First-principles data

With r2SCAN+rVV10, we obtain for a surface Co atom (bonded to 9 Co, and to Ru of the adsorbate; 0.1 Å above the adsorbate-free surface's top heavy atom; one of 2 alike) beside intact adsorbed (benzene)(1,3-cyclohexadiene)ruthenium on pristine cobalt (0001) substrate (surface coverage 1.19 nm⁻²) (remark: partly dissociated, with a bond stretched by over 18%) a shortest Co–Co bond length of 2.42 Å, a maximum Co–Co bond length of 2.49 Å and an interatomic distance of the Co-Ru bond (substrate to adsorbate) of 2.74 Å.